HSEsol run on FeRuCaP2 (I-4m2, tetragonal) finished: calculated band gap Eg = 0.00 eV
MACE-MPA-0 (machine-learned potential) run on Fe4CoNi15 (P4/mmm), at 3 GPa finished: mean atomic volume = 11.0 Å^3/atom
GGA-PBEsol run on In7P6Sb (Cm, monoclinic) finished: formation enthalpy = -0.17 eV atom⁻¹
r²SCAN run on Pd2In3 (P-3m1), +2.4% biaxial strain in the (0001) plane finished: near-Fermi-level density of states (DOS, window half-width ≈ 0.2 eV) = 0.290 states/eV per atom, mean in-plane stress σ∥ (positive = tensile) = 3.923 GPa
PBEsol+DMFT run on SmCo2P2 (I4/mmm), +1.6% uniaxial strain along [001], other dimensions held finished: maximum dynamically screened moment of a d shell in the paramagnetic state = 0.379 μB, largest unscreened (instantaneous) d-shell local moment = 1.394 μB, m*/m_band = 1.709
LDA run on Cu4IrW (F-43m, cubic) finished: formation enthalpy = 0.09 eV atom⁻¹
LAK run on Al2AuPd (P-3m1, trigonal) finished: mean atomic volume = 18.0 Å^3/atom
r2SCAN-L run on FeAgO2 (P63/mmc, hexagonal), spins up-up-down-down finished: magnetic moment = 0.00 μ_B/atom